DFT results

| Crystal | Space group | Case | Method | Volume [Å3/atom] |
|---|---|---|---|---|
| Hf2Sn | I4/mmm | (001) biaxial strain, ε = +1.5% | r2SCAN | 22.1 |